DFT results

[DD-PBE0 on HSE06 geometries] 4H-SiC (P63mc), vacancy of C next to a vacancy of C, 4H polytype, charge -1, spin 1/2, on the quasi-cubic site of C and the quasi-cubic site of C, about C1 symmetry, nucleus: Si with 3 C at 1.87 to 1.93 Å, 3.12 Å from the atom with the most spin: Voronoi spin population of the atom = 0.106 electrons
[r²SCAN on HSE06 geometries] elemental silicon, substitutional Y atom (Y_Si), charge 0, spin 1/2, about C1 symmetry, nucleus: Si with 4 Si at 2.32 to 2.37 Å, 2.32 Å from the atom with the most spin (remark: sensitive to the k-mesh): Voronoi spin population of the atom = 0.022 electrons
[DD-PBE0 on HSE06 geometries] α-quartz SiO2 (P3221), interstitial Au, charge +2, spin 1/2, about C2 symmetry, nucleus: Si with 4 O at 1.59 to 1.66 Å, 3.33 Å from the atom with the most spin, mean of 2 alike: Voronoi spin population of the atom = -0.001 electrons
[DFT-HSE06] m-hafnium(IV) oxide, La–vacancy complex (La_Hf–V_O), charge -2, spin 1/2, on the O site with 3 Hf at a mean 2.08 Å, about C1 symmetry, nucleus: Hf with 6 O at 2.03 to 2.31 Å, 3.24 Å from the atom with the most spin: Voronoi spin population of the atom = 0.013 electrons, l = 0 projected spin population in the atom's PAW sphere = -0.001 electrons, d-orbital spin population in the atom's PAW sphere = 0.002 electrons
[r²SCAN on HSE06 geometries] β-Si3N4 (P63/m), S on N's site, charge -2, spin 1/2, on the N site with 3 Si at a mean 1.74 Å, about C1 symmetry, nucleus: Si with 3 N at 1.79 to 1.80 Å and 1 S at 2.21 Å, with the most spin (remark: this charge is never the stable one): Voronoi spin population of the atom = 0.349 electrons
[r²SCAN on HSE06 geometries] m-zirconium(IV) oxide, native O interstitial (O_i), charge -1, spin 1/2, about C1 symmetry, nucleus: Zr with 7 O at 2.06 to 2.29 Å, 3.19 Å from the atom with the most spin (remark: this charge is never the stable one): Voronoi spin population of the atom = -0.006 electrons
[DFT-HSE06] zincblende Si0.5Ge0.5 (No. 216), B–vacancy complex (B_Si–V_Si), an ordered alloy, charge 0, spin 1/2, about Cs symmetry, nucleus: Si with 4 Ge at 2.39 to 2.44 Å, 5.91 Å from the atom with the most spin, mean of 2 alike: Voronoi spin population of the atom = 0.032 electrons, l = 0 projected spin population in the atom's PAW sphere = 0.002 electrons, p-orbital spin population in the atom's PAW sphere = 0.013 electrons, d-orbital spin population in the atom's PAW sphere = 0.001 electrons
[r²SCAN on HSE06 geometries] α-aluminum(III) oxide, La replacing Al (La_Al), charge +1, spin 1/2, about C1 symmetry, nucleus: La with 10 O at 2.14 to 3.05 Å, part of the defect, 4.12 Å from the atom with the most spin: Voronoi spin population of the atom = 0.036 electrons